Calculated properties

LAK gives potassium hexaboride (KB6) [Pm-3m, no. 221] a formation energy of -0.10 eV atom⁻¹.